Compound  Space group  Theory  Remark  ω_max(Γ) [cm^-1]
ordered Sn0.375Ge0.375Si0.25  P3m1  LDA  without LO-TO splitting  383
AsNbO4  Cmmm  PET-OMat-S (machine-learned potential)  without LO-TO splitting  658
FeRu  Pm-3m  PET-OMat-S (machine-learned potential)  without LO-TO splitting  201
ordered Ga0.6Al0.4Sb0.2As0.8  R3m  MACE-MPA-0 (machine-learned potential)  without LO-TO splitting  333